Simulation summary

revPBE+D3 predicts that the point defect Cu_i (q = 0) in In2Ga3As5 (No. 8) (30-atom cell, from the pure elements) (remark: doubtful: it includes the strain energy of another functional's geometry) has a ΔEf of 1.87 eV.
PBE+D3(BJ) gives the point defect Bi_Te (q = 0) in BiTeCl (No. 186) (under -1% of biaxial strain in the (0001) plane (on the ordered crystal's own axes), 24-atom cell, from the pure elements) a ΔEf of 1.40 eV.
PET-MAD-S 1.6 (machine-learned potential) predicts that a neutral Ta vacancy in ZrTa2C3 (P-3m1) (24-atom cell, from the pure elements) has a ΔEf of 5.83 eV.
DFT-PBE predicts that a neutral Hf vacancy (next to 6 N) in Hf4CN3 (Pm-3m) (32-atom cell, from the pure elements) (remark: doubtful) has a ΔEf of 2.40 eV.
DFT-PBE gives the point defect v_In (q = 0) in CdInAlO4 (No. 160) (28-atom cell, from the pure elements) (remark: doubtful: it includes the strain energy of another functional's geometry) a ΔEf of 8.04 eV.
DFT-PBE gives the point defect Cu_i (q = 0) in ZnSiN2 (No. 160) (28-atom cell, from the pure elements) a ΔEf of 4.93 eV.
RPBE gives the point defect Si_Sn (q = 0) in SiSn (No. 216) (32-atom cell, Sn-rich) (remark: doubtful: it includes the strain energy of another functional's geometry) a ΔEf of -0.76 eV.
MS2 gives the point defect v_Sb (q = 0) in GaBAsSb (No. 160) (28-atom cell, from the pure elements) (remark: doubtful: it includes the strain energy of another functional's geometry) a ΔEf of 4.31 eV.
DFT-PBE gives the point defect v_Zr (q = 0) in ZrTi3O8 (No. 65) (48-atom cell, from the pure elements) (remark: doubtful: it includes the strain energy of another functional's geometry) a ΔEf of 14.76 eV.
PBE+D3 gives the point defect v_S (q = 0) (site 4 of 8) in Al4GeSiS10 (No. 31) (32-atom cell, from the pure elements) (remark: doubtful: it includes the strain energy of another functional's geometry) a ΔEf of 0.95 eV.
DFT-PBEsol gives the point defect Mg_Hf (q = 0) in MgHfB4 (No. 47) (24-atom cell, from the pure elements) a ΔEf of 2.62 eV.
r2SCAN+D3(BJ)-ATM gives the point defect v_Mg (q = 0) in MgSiO3 (No. 161) (40-atom cell, from the pure elements) a ΔEf of 9.09 eV.
PET-OMAD-S (machine-learned potential) predicts that the point defect v_La (q = 0) (site 2 of 3) in LaY (No. 160) (24-atom cell, Y-rich) has a ΔEf of 1.13 eV.
DFT (LDA) predicts that a neutral In interstitial in ScIn3O6 (R3) (30-atom cell, from the pure elements) (remark: doubtful: it includes the strain energy of another functional's geometry) has a ΔEf of 2.92 eV.
DFT-PBEsol predicts that the point defect Si_Ge (q = 0) (site 3 of 5) in SnSi4Ge5 (No. 8) (30-atom cell, from the pure elements) has a ΔEf of -0.01 eV.
revPBE+D3(BJ) gives a neutral Sn vacancy in Sn2GeSe6 (C2/m) (27-atom cell, from the pure elements) (remark: doubtful: it includes the strain energy of another functional's geometry) a ΔEf of 2.70 eV.
DFT-PBEsol gives the point defect v_Ta (q = 0) in TaNbC (No. 156) (27-atom cell, from the pure elements) a ΔEf of 5.27 eV.
SevenNet-0 (machine-learned potential) predicts that the point defect Cu_i (q = 0) in ScAlN2 (No. 156) (36-atom cell, from the pure elements) has a ΔEf of 2.65 eV.
DFT-r2SCAN gives the point defect v_N (q = 0) (next to 2 In, 1 Sc and 3 Y) in Y2Sc2InN5 (No. 12) (30-atom cell, from the pure elements) a ΔEf of 2.93 eV.
DFT-PBE gives the point defect v_Mn (q = 0) in MnO2 (No. 102) (36-atom cell, O-rich) (remark: doubtful) a ΔEf of 2.92 eV.
rev-vdW-DF2 gives a neutral Sb vacancy (site 3 of 3) in BiSb3Se3Te3 (Cm) (30-atom cell, from the pure elements) a ΔEf of 2.24 eV.
DFT-r2SCAN gives a neutral O interstitial in AlNbO4 (I-4m2) (30-atom cell, from the pure elements) a ΔEf of 1.30 eV.
SevenNet-l3i5 (machine-learned potential) gives the point defect v_In (q = 0) in InAlN2 (No. 122) (32-atom cell, from the pure elements) a ΔEf of 5.60 eV.
DFT-PBE gives the point defect v_S (q = 0) in galena (PbS) (No. 225) (32-atom cell, Pb-rich) a ΔEf of 0.95 eV.
DFT (LDA) predicts that a neutral Al vacancy (next to 1 Al and 3 Te) in Al2TeSe (R3m) (52-atom cell, from the pure elements) (remark: doubtful: it includes the strain energy of another functional's geometry) has a ΔEf of 2.18 eV.
PBE+D3 predicts that the point defect O_i (q = 0) in alpha-PbO2-type GeO2 (No. 60) (24-atom cell, O-rich) (remark: doubtful: it includes the strain energy of another functional's geometry) has a ΔEf of 4.56 eV.
MACE-MPA-0 (machine-learned potential) gives the point defect v_Hg (q = 0) (site 2 of 6) in Hg6SeTe5 (No. 156) (36-atom cell, from the pure elements) a ΔEf of 1.02 eV.
DFT-PBEsol gives the point defect v_Mg (q = 0) in orthorhombic MgSiN2 (32-atom cell, from the pure elements) a ΔEf of 6.37 eV.
DFT-PBE predicts that the point defect In_Au (q = 0) (next to 3 Ag, 6 Au and 2 In) in Au3AgIn (No. 156) (30-atom cell, from the pure elements) (remark: doubtful: it includes the strain energy of another functional's geometry) has a ΔEf of 0.42 eV.
MACE-MPA-0 (machine-learned potential) gives a neutral As-on-Ga antisite in In2GaAs3 (I-4m2) (30-atom cell, from the pure elements) a ΔEf of 1.50 eV.
MACE-MPA-0 (machine-learned potential) gives the point defect Si_Ge (q = 0) (next to 1 Ir, 5 Ni and 2 Si) in IrNi7Ge2Si6 (No. 6) (32-atom cell, from the pure elements) a ΔEf of -0.48 eV.
PET-OMat-S (machine-learned potential) predicts that the point defect v_Ge (q = 0) (site 4 of 4) in Sn2Ge7Si7 (No. 5) (32-atom cell, from the pure elements) has a ΔEf of 2.26 eV.